compound; space group; functional; phonon-limited electrical resistivity at 77 K from the Ziman formula [μΩ cm]
tetragonal Ti₂MoAu; No. 123; the Boltzmann equation for a metal (r2SCAN, scaled by Ziman's formula, with PBEsol's spin-orbit correction); 5.76
BaPt2; Fd-3m; the Boltzmann equation for a metal (r2SCAN, scaled by Ziman's formula, with PBEsol's spin-orbit correction); 7.03